Computed values

At the SevenNet-l3i5 (machine-learned potential) level, orthorhombic Ti<sub>3</sub>Pt<sub>2</sub>PdIn<sub>2</sub>Al (Amm2, #38) shows a bulk modulus K of 114 GPa.